Crystal; Space group; System; Method; Remark; Transverse orbital magnetoresistance Δρ/ρ at Bλ = 100 T nm (averaged over three axes) [%]; Transverse orbital magnetoresistance Δρ/ρ at Bλ = 1000 T nm (averaged over three axes) [%]; Longitudinal orbital magnetoresistance Δρ/ρ at Bℓ = 100 T nm, averaged over three axes [%]; Longitudinal orbital magnetoresistance Δρ/ρ at Bℓ = 1000 T nm, averaged over three axes [%]
cubic Au-Be compound AuBe5; No. 216; r²SCAN geometry; HSE06 + Boltzmann transport with a constant mean free path; not checked against measurements; 0.30; 17; 0.27; 8.6
rhombohedral Ca2Pd3Ge (calcium palladium germanide); No. 166; r²SCAN geometry; r2SCAN + Boltzmann transport with a constant mean free path; not checked against measurements; 2.3; 62; 1.2; 27
V3B4; Immm; r2SCAN structure, axes a < b < c; HSE06 + Boltzmann transport with a constant mean free path; not checked against measurements; 1.3; 35; 0.75; 16
orthorhombic Ba-Sn compound BaSn; No. 63; r²SCAN geometry, c < a < b setting; LAK + Boltzmann transport with a constant mean free path; not checked against measurements; 2.8; 130; 0.34; 5.9
tetragonal Y-Cu-Sn compound YCu2Sn2; No. 129; r²SCAN geometry; LAK + Boltzmann transport with a constant mean free path; not checked against measurements; 4.1; 70; 2.6; 34
hexagonal Lu-Sn compound Lu5Sn3; No. 193; r²SCAN geometry; PBEsol + Boltzmann transport with a constant mean free path; not checked against measurements; 3.3; 59; 1.5; 21
hexagonal Ca-Zn-Sn compound CaZnSn; No. 194; r²SCAN geometry; PBEsol + Boltzmann transport with a constant mean free path; not checked against measurements; 3.4; 110; 0.69; 10
orthorhombic TaRhTe4 (tantalum rhodium telluride); No. 31; r2SCAN-optimized geometry with lattice parameters a < b < c; LAK + Boltzmann transport with a constant mean free path; "not checked against measurements; without dispersion, so weakly bound layers or chains may lie too far apart; its Fermi surface is small, so slight doping could change this greatly"; 5.0; 190; 1.2; 7.3
B2 PdCu; Pm-3m; r2SCAN structure; PBEsol + Boltzmann transport with a constant mean free path; not checked against measurements; 1.8; 33; 0.87; 12
Mg2Au; Pnma; r2SCAN structure, axes b < a < c; r2SCAN + spin-orbit coupling + Boltzmann transport with a constant mean free path; not checked against measurements; 4.5; 80; 1.9; 24
hexagonal LuRh3B2 (lutetium rhodium boride); No. 191; r²SCAN geometry; r2SCAN + spin-orbit coupling + Boltzmann transport with a constant mean free path; not checked against measurements; 1.4; 47; 0.66; 15
hexagonal La-Mg-Cu compound LaMg2Cu9; No. 194; r²SCAN geometry; LAK + Boltzmann transport with a constant mean free path; not checked against measurements; 8.4; 150; 2.9; 35
SrCu; P63/mmc; r2SCAN structure; LAK + Boltzmann transport with a constant mean free path; "not checked against measurements; without dispersion, so weakly bound layers or chains may lie too far apart"; 3.3; 71; 1.2; 23
LuAgSi; P-62m; r2SCAN structure; HSE06 + Boltzmann transport with a constant mean free path; not checked against measurements; 3.1; 110; 0.80; 15
tetragonal LaIr4B4 (lanthanum iridium boride); No. 86; r²SCAN geometry; PBEsol + Boltzmann transport with a constant mean free path; not checked against measurements; 2.0; 49; 1.1; 28
thiospinel CuIr2S4; -; r²SCAN geometry; LAK + Boltzmann transport with a constant mean free path; not checked against measurements; 1.3; 43; 0.82; 20
orthorhombic Sc5Pd4Si6 (scandium palladium silicide); No. 71; r2SCAN-optimized geometry with lattice parameters a < b < c; r2SCAN + spin-orbit coupling + Boltzmann transport with a constant mean free path; not checked against measurements; 3.5; 84; 1.7; 32
monoclinic Y-Ru compound Y5Ru2; No. 15; r²SCAN geometry, b < c < a setting; PBEsol + Boltzmann transport with a constant mean free path; not checked against measurements; 5.6; 110; 3.0; 48
cubic BaRu4Sb12 (barium ruthenium antimonide); No. 204; r²SCAN geometry; r2SCAN + spin-orbit coupling + Boltzmann transport with a constant mean free path; not checked against measurements; 2.8; 71; 0.99; 15
tetragonal OsO2 (osmium oxide); No. 136; r²SCAN geometry; LAK + Boltzmann transport with a constant mean free path; not checked against measurements; 1.2; 31; 1.0; 15
SrAg2Ge2; I4/mmm; r2SCAN structure; HSE06 + Boltzmann transport with a constant mean free path; not checked against measurements; 0.65; 22; 0.27; 11
rhombohedral PtTe (platinum telluride); No. 166; r²SCAN geometry; LAK + Boltzmann transport with a constant mean free path; "not checked against measurements; without dispersion, so weakly bound layers or chains may lie too far apart"; 0.67; 24; 0.57; 23
cubic BaIrP (barium iridium phosphide); No. 198; r²SCAN geometry; HSE06 + Boltzmann transport with a constant mean free path; not checked against measurements; 0.75; 39; 0.32; 10
HfMoP; P-62m; r2SCAN structure; PBEsol + Boltzmann transport with a constant mean free path; not checked against measurements; 3.5; 74; 1.9; 33